First-principles data

When BaSrZr$_2$O$_6$ [I$\bar{4}$2m] is calculated with PBE0@PBE, the calculated lowest direct band-gap energy E$_{dir}$ is 6.170 eV.
We ran r²SCAN+rVV10 on the (0 0 1) surface of PtNiZn$_3$ [C2/c] (slab thickness = 8.6 Å) (remark: doubtful: it includes the strain energy of another functional's geometry) and found that its surface formation energy is 1.63 J/m2.
We ran DFT-HSE06 on a (100)-oriented surface of Fe₂CeP₂ [I4/mmm, #139] (3.8 Å thick film) (remark: doubtful: it includes the strain energy of another functional's geometry) and found that its surface formation energy is 1.74 J/m2.
When the (010) surface of Co2Pt2Cu [Imm2] (7.2 Å film) is calculated with HISS (remark: doubtful: it includes the strain energy of another functional's geometry), the surface formation energy is 1.75 J/m2.
When the (010) surface of Pb4SnS5 [C2/m] (4.1 Å film) is calculated with N12-SX, the ionisation energy is 5.03 eV.
We ran DFT-HSE06 on Ba substituting for Sr in beta-SrSi2 [I41/amd] (1 in 10) and found that its energy of substitution is 0.11 eV.
We ran SevenNet-0 (machine-learned potential) on Mg2Pt3Al [Cmmm] and found that its heat of formation is -0.96 eV per atom.
When a Sb substitutional on Bi (SbBi) in TlCu$_2$BiCl$_6$ [R$\bar{3}$] (on 1 of 4 sublattice sites) is calculated with DFT-HSE06, the calculated maximum bandgap in the neighbourhood of the Fermi energy is 3.211 eV and the calculated energy of the lowest unoccupied state relative to the highest occupied state is 3.211 eV.
When the (0 1 0) surface of Zr$_2$CoSi [Pmc2$_1$] (slab thickness = 5.3 Å) is calculated with DFT-HSE06, the calculated bandgap is 0.00 eV.
When BaMgH$_4$ [Cmcm] is calculated with PET-OMAD-S (machine-learned potential), the volume per atom is 13.0 Å³ per atom.
We ran DFT-r2SCAN on the (110) surface of Ca5Ga [P4/mmm] (10.6 Å film) and found that its surface formation energy is 0.54 J/m2.
We ran DFT-HSE06 on the (1 0 0) surface of Ag$_2$AlBO$_4$ [I$\bar{4}$] (slab thickness = 7.2 Å) and found that its calculated bandgap is 2.47 eV.
We ran DFT-HSE06 on the (1 1 0) surface of SrNi$_4$P$_2$ [Cmmm] (slab thickness = 14.9 Å) and found that its calculated bandgap is 0.00 eV.
When a neutral N interstitial in BaAu11Zn [P-1] (26-atom cell) is calculated with DFT-HSE06, the DOS within ~0.4 eV of E$_F$ is 0.244 states/eV per atom.
When Sc substituting for Zr (site 2 of 2) in Hf4Zr3N8 [C2/m] (1 in 6) is calculated with r²SCAN+D3(BJ) (remark: doubtful: it includes the strain energy of another functional's geometry), the energy of substitution is -0.54 eV.
We ran r²SCAN+rVV10 on the (1 1 1) surface of Cs$_2$PoI$_6$ [Fm$\bar{3}$m] (slab thickness = 20.3 Å) and found that its ionisation energy is 5.99 eV.